{"formula": "AgSn3", "sg": "P-3m1", "case": "at the lattice parameters of AgIn3", "xc": "PBEsol", "c-axis resistivity–mean free path product [10⁻¹⁶ Ω m²]": 11.17}
{"formula": "TiTaCu2", "sg": "P-6m2", "xc": "PBEsol", "c-axis resistivity–mean free path product [10⁻¹⁶ Ω m²]": 8.995}
{"formula": "AlB2-type ZrB2", "sg": "P6/mmm", "xc": "r2SCAN", "c-axis resistivity–mean free path product [10⁻¹⁶ Ω m²]": 23.99}
{"formula": "AlB2-type HfB2", "sg": "P6/mmm", "case": "-2.4% uniaxial strain along [0001]", "xc": "r2SCAN", "c-axis resistivity–mean free path product [10⁻¹⁶ Ω m²]": 25.15, "strain energy per atom [meV per atom]": 7.731, "longitudinal stress in uniaxial tension (+) or compression (−) [GPa]": -10.31}
{"formula": "hcp La", "sg": "P63/mmc", "xc": "r2SCAN", "c-axis resistivity–mean free path product [10⁻¹⁶ Ω m²]": 7.002}
{"formula": "MgCNi3", "sg": "Pm-3m", "case": "-3.6% biaxial strain parallel to (001), zero out-of-plane strain", "xc": "PBEsol", "c-axis resistivity–mean free path product [10⁻¹⁶ Ω m²]": 10.01, "strain energy per atom [meV per atom]": 45.06, "mean in-plane stress (negative in compression) [GPa]": -20.69}
{"formula": "hcp Y", "sg": "P63/mmc", "xc": "r2SCAN", "c-axis resistivity–mean free path product [10⁻¹⁶ Ω m²]": 6.385}
{"formula": "Mo2N", "sg": "P4_2/mnm", "xc": "PBEsol", "c-axis resistivity–mean free path product [10⁻¹⁶ Ω m²]": 7.630}
{"formula": "ε-TiH2", "sg": "I4/mmm", "xc": "PBEsol", "c-axis resistivity–mean free path product [10⁻¹⁶ Ω m²]": 14.30}
{"formula": "rock-salt HfC", "sg": "Fm-3m", "case": "+3% strain along [001], no Poisson relaxation", "xc": "PBE", "c-axis resistivity–mean free path product [10⁻¹⁶ Ω m²]": 26.80, "strain energy per atom [meV per atom]": 15.84, "longitudinal stress in uniaxial tension (+) or compression (−) [GPa]": 12.86}
{"formula": "ReGa2", "sg": "P6_3/mmc", "xc": "PBEsol", "c-axis resistivity–mean free path product [10⁻¹⁶ Ω m²]": 20.22}
{"formula": "W2Si3", "sg": "I4/mmm", "xc": "r2SCAN", "c-axis resistivity–mean free path product [10⁻¹⁶ Ω m²]": 12.22}